Task: estimate the r2SCAN+rVV10 result for one CH4 molecule in amorphous phase of GeS2 (most favorable site in one cell, center to nearest glass atom 3.28 Å before insertion, shortest contact after insertion 2.98 Å for H–S, no thermal motion) (remark: a learned potential made the glass).
Answer: highest harmonic frequency of the guest (host atoms fixed) 3130 cm⁻¹, harmonic vibrational frequency of the guest's 2nd highest mode with the glass atoms frozen 3120 cm⁻¹, 3rd highest harmonic eigenfrequency of the guest with the glass immobilised 3110 cm⁻¹, guest harm. vib. freq. (4th highest, glass fixed) 3000 cm⁻¹, guest harm. vib. freq. (5th highest, glass fixed) 1540 cm⁻¹ and guest harm. vib. freq. (6th highest, glass fixed) 1530 cm⁻¹

Q: What does r2SCAN+rVV10 give for one CH4 molecule in amorphous phase of GeSe2 (most favorable site in one cell, center to nearest glass atom 1.9 Å before insertion, shortest contact after insertion 2.99 Å for H–Se, no thermal motion) (remark: a learned potential made the glass; counted from a lower form of the glass)?
A: The guest harm. vib. freq. (13th highest, glass fixed) is 120 cm⁻¹, the guest harm. vib. freq. (14th highest, glass fixed) is 100 cm⁻¹ and the guest harm. vib. freq. (15th highest, glass fixed) is 90 cm⁻¹.

Q: What does r2SCAN+rVV10 give for one Kr atom in amorphous Al2SiO5 (at one cell's lowest site, centred 2.42 Å from the nearest atom of the undisturbed glass, closest contact Kr to O 2.79 Å, at rest) (remark: a learned potential made the glass; bonds of the glass change)?
A: The highest harmonic frequency of the guest (host atoms fixed) is 120 cm⁻¹, the harmonic vibrational frequency of the guest's 2nd highest mode with the glass atoms frozen is 120 cm⁻¹ and the 3rd highest harmonic eigenfrequency of the guest with the glass immobilised is 90 cm⁻¹.

Task: estimate the r2SCAN+rVV10 result for one NO molecule in porous organosilicate glass (SiCOH) with two methyl groups to three Si (modelled as Si27C18O45H54) (at one cell's bottleneck, centred 2.87 Å from the nearest atom of the undisturbed glass, closest contact O to H 2.82 Å, at the transition state) (remark: the glass is a bond-switching model; the search can miss sites where the gas takes an electron or reacts; a lower path may be missing; the top is approximate, as no saddle converged).
Answer: highest harmonic frequency of the guest (host atoms fixed) 1990 cm⁻¹, harmonic vibrational frequency of the guest's 2nd highest mode with the glass atoms frozen 50 cm⁻¹, 3rd highest harmonic eigenfrequency of the guest with the glass immobilised 40 cm⁻¹ and guest harm. vib. freq. (4th highest, glass fixed) 30 cm⁻¹

Q: What does r2SCAN+rVV10 give for one H2 molecule in amorphous phase of Ta3N5 (at one cell's bottleneck, in a ring of 4 Ta and 4 N atoms, centred 1.9 Å from the nearest atom of the undisturbed glass, closest contact H to N 1.90 Å, at the transition state) (remark: a learned potential made the glass; bonds of the glass change; for the intact gas, which may also react with the glass)?
A: The highest harmonic frequency of the guest (host atoms fixed) is 3810 cm⁻¹, the harmonic vibrational frequency of the guest's 2nd highest mode with the glass atoms frozen is 1310 cm⁻¹, the 3rd highest harmonic eigenfrequency of the guest with the glass immobilised is 1090 cm⁻¹, the guest harm. vib. freq. (4th highest, glass fixed) is 690 cm⁻¹ and the guest harm. vib. freq. (5th highest, glass fixed) is 490 cm⁻¹.

Task: estimate the r2SCAN+rVV10 result for one Ar atom in amorphous phase of SnO2 (most favorable site in one cell, center to nearest glass atom 1.93 Å before insertion, shortest contact after insertion 2.56 Å for Ar–O, no thermal motion) (remark: a learned potential made the glass).
Answer: highest harmonic frequency of the guest (host atoms fixed) 260 cm⁻¹, harmonic vibrational frequency of the guest's 2nd highest mode with the glass atoms frozen 220 cm⁻¹ and 3rd highest harmonic eigenfrequency of the guest with the glass immobilised 160 cm⁻¹

Q: What does r2SCAN+rVV10 give for one triplet O2 molecule in amorphous phase of Al2O3 (guest at the saddle point, in the migration bottleneck of one glass model, centred 1.63 Å from the nearest atom before gas insertion, tightest contact O to Al 2.02 Å) (remark: a learned potential made the glass; bonds of the glass change; the search can miss sites where the gas takes an electron or reacts; for the intact gas, which may also react with the glass; what the saddle joins is unconfirmed; the gas is partly an ion, which semilocal DFT favours; some of the gas's spin passes to the glass; the barrier is only a lower bound for its path; a lower path may be missing; the top is approximate, as no saddle converged)?
A: The highest harmonic frequency of the guest (host atoms fixed) is 1330 cm⁻¹, the harmonic vibrational frequency of the guest's 2nd highest mode with the glass atoms frozen is 450 cm⁻¹, the 3rd highest harmonic eigenfrequency of the guest with the glass immobilised is 370 cm⁻¹, the guest harm. vib. freq. (4th highest, glass fixed) is 320 cm⁻¹ and the guest harm. vib. freq. (5th highest, glass fixed) is 230 cm⁻¹.

Task: estimate the r2SCAN+rVV10 result for one NH3 molecule in amorphous phase of TiSi2O6 (at one cell's bottleneck, in a ring of 1 Ti, 7 Si and 8 O atoms, centred 1.71 Å from the nearest atom of the undisturbed glass, closest contact H to O 1.98 Å, at the transition state) (remark: a learned potential made the glass; a lower path may be missing).
Answer: guest harm. vib. freq. (7th highest, glass fixed) 550 cm⁻¹, guest harm. vib. freq. (8th highest, glass fixed) 340 cm⁻¹, guest harm. vib. freq. (9th highest, glass fixed) 330 cm⁻¹, guest harm. vib. freq. (10th highest, glass fixed) 290 cm⁻¹ and guest harm. vib. freq. (11th highest, glass fixed) 180 cm⁻¹

Task: estimate the r2SCAN+rVV10 result for one H2 molecule in amorphous phase of WO3 (most favorable site in one cell, center to nearest glass atom 2.74 Å before insertion, shortest contact after insertion 2.68 Å for H–O, no thermal motion) (remark: a learned potential made the glass; its cells are open ones, with large voids).
Answer: highest harmonic frequency of the guest (host atoms fixed) 4310 cm⁻¹, harmonic vibrational frequency of the guest's 2nd highest mode with the glass atoms frozen 490 cm⁻¹, 3rd highest harmonic eigenfrequency of the guest with the glass immobilised 240 cm⁻¹, guest harm. vib. freq. (4th highest, glass fixed) 200 cm⁻¹ and guest harm. vib. freq. (5th highest, glass fixed) 130 cm⁻¹

Task: estimate the r2SCAN+rVV10 result for one Xe atom in bond-switching model of amorphous SiO2 at normal density (most favorable site in one cell, center to nearest glass atom 3.2 Å before insertion, shortest contact after insertion 3.27 Å for Xe–O, no thermal motion) (remark: the glass is a bond-switching model).
Answer: highest harmonic frequency of the guest (host atoms fixed) 70 cm⁻¹, harmonic vibrational frequency of the guest's 2nd highest mode with the glass atoms frozen 40 cm⁻¹ and 3rd highest harmonic eigenfrequency of the guest with the glass immobilised 20 cm⁻¹

Task: estimate the r2SCAN+rVV10 result for one NH3 molecule in amorphous Si30B8O72 (borosilicate glass, 4 B : 15 Si) (most favorable site in one cell, center to nearest glass atom 2.08 Å before insertion, shortest contact after insertion 1.64 Å for N–B, no thermal motion) (remark: the glass is a bond-switching model).
Answer: guest harm. vib. freq. (7th highest, glass fixed) 880 cm⁻¹, guest harm. vib. freq. (8th highest, glass fixed) 870 cm⁻¹, guest harm. vib. freq. (9th highest, glass fixed) 490 cm⁻¹, guest harm. vib. freq. (10th highest, glass fixed) 290 cm⁻¹, guest harm. vib. freq. (11th highest, glass fixed) 250 cm⁻¹ and guest harm. vib. freq. (12th highest, glass fixed) 210 cm⁻¹

Q: What does r2SCAN+rVV10 give for one Ne atom in amorphous phase of InGaZnO4 (at one cell's bottleneck, in a ring of 2 Ga, 1 In, 2 Zn and 5 O atoms, centred 0.91 Å from the nearest atom of the undisturbed glass, closest contact Ne to Zn 2.15 Å, at the transition state) (remark: a learned potential made the glass; bonds of the glass change; the top is approximate, as no saddle converged)?
A: The highest harmonic frequency of the guest (host atoms fixed) is 370 cm⁻¹ and the harmonic vibrational frequency of the guest's 2nd highest mode with the glass atoms frozen is 180 cm⁻¹.

Task: estimate the r2SCAN+rVV10 result for one N2 molecule in amorphous phase of La2Si2O7 (guest at the saddle point, in the migration bottleneck of one glass model, centred 1.68 Å from the nearest atom before gas insertion, tightest contact N to O 2.44 Å) (remark: a learned potential made the glass; bonds of the glass change; what the saddle joins is unconfirmed; the barrier is only a lower bound for its path; one of the path's saddles is unconfirmed, so the barrier may be too low).
Answer: highest harmonic frequency of the guest (host atoms fixed) 2390 cm⁻¹, harmonic vibrational frequency of the guest's 2nd highest mode with the glass atoms frozen 360 cm⁻¹, 3rd highest harmonic eigenfrequency of the guest with the glass immobilised 290 cm⁻¹, guest harm. vib. freq. (4th highest, glass fixed) 200 cm⁻¹ and guest harm. vib. freq. (5th highest, glass fixed) 190 cm⁻¹

Q: What does r2SCAN+rVV10 give for one H2 molecule in amorphous phase of ZrSiO4 (most favorable site in one cell, center to nearest glass atom 2.55 Å before insertion, shortest contact after insertion 2.43 Å for H–O, no thermal motion) (remark: a learned potential made the glass)?
A: The highest harmonic frequency of the guest (host atoms fixed) is 4340 cm⁻¹, the harmonic vibrational frequency of the guest's 2nd highest mode with the glass atoms frozen is 480 cm⁻¹, the 3rd highest harmonic eigenfrequency of the guest with the glass immobilised is 440 cm⁻¹, the guest harm. vib. freq. (4th highest, glass fixed) is 310 cm⁻¹, the guest harm. vib. freq. (5th highest, glass fixed) is 270 cm⁻¹ and the guest harm. vib. freq. (6th highest, glass fixed) is 200 cm⁻¹.

Q: What does r2SCAN+rVV10 give for one triplet O2 molecule in amorphous phase of As2Se3 (guest at the saddle point, in the migration bottleneck of one glass model, centred 1.95 Å from the nearest atom before gas insertion, tightest contact O to As 2.74 Å) (remark: a learned potential made the glass; the search can miss sites where the gas takes an electron or reacts; the top is approximate, as no saddle converged)?
A: The highest harmonic frequency of the guest (host atoms fixed) is 1460 cm⁻¹, the harmonic vibrational frequency of the guest's 2nd highest mode with the glass atoms frozen is 190 cm⁻¹, the 3rd highest harmonic eigenfrequency of the guest with the glass immobilised is 170 cm⁻¹, the guest harm. vib. freq. (4th highest, glass fixed) is 120 cm⁻¹ and the guest harm. vib. freq. (5th highest, glass fixed) is 90 cm⁻¹.

Task: estimate the r2SCAN+rVV10 result for one H2O molecule in amorphous phase of LaAlO3 (most favorable site in one cell, center to nearest glass atom 2.26 Å before insertion, shortest contact after insertion 1.44 Å for H–O, no thermal motion) (remark: a learned potential made the glass; for the intact gas, which may also react with the glass; a lower site may be missing).
Answer: highest harmonic frequency of the guest (host atoms fixed) 3110 cm⁻¹, harmonic vibrational frequency of the guest's 2nd highest mode with the glass atoms frozen 2340 cm⁻¹, 3rd highest harmonic eigenfrequency of the guest with the glass immobilised 1660 cm⁻¹, guest harm. vib. freq. (4th highest, glass fixed) 1160 cm⁻¹, guest harm. vib. freq. (5th highest, glass fixed) 1000 cm⁻¹ and guest harm. vib. freq. (6th highest, glass fixed) 900 cm⁻¹

Task: estimate the r2SCAN+rVV10 result for one Ar atom in amorphous phase of Hf2Si2O5N2 (most favorable site in one cell, center to nearest glass atom 2.4 Å before insertion, shortest contact after insertion 2.75 Å for Ar–O, no thermal motion) (remark: a learned potential made the glass; the energy may include a settling of the glass).
Answer: highest harmonic frequency of the guest (host atoms fixed) 210 cm⁻¹, harmonic vibrational frequency of the guest's 2nd highest mode with the glass atoms frozen 100 cm⁻¹ and 3rd highest harmonic eigenfrequency of the guest with the glass immobilised 70 cm⁻¹